ZnLa2C2 (I4/mmm)
functional: MACE-MPA-0 (machine-learned potential)
G_VRH: 39.56 GPa
Hill Young's modulus EH: 100.9 GPa
second-order elastic constant C11: 117.0 GPa
second-order elastic constant C12: 48.38 GPa
second-order elastic constant C13: 47.67 GPa
second-order elastic constant C33: 155.7 GPa

Ti2NbCo4Ge4 (Immm, no. 71), under biaxial strain of +0.75% in the (010) plane
functional: DFT (LDA)
density of states N(E) averaged over approximately EF ± 0.4 eV: 0.792 states/eV per atom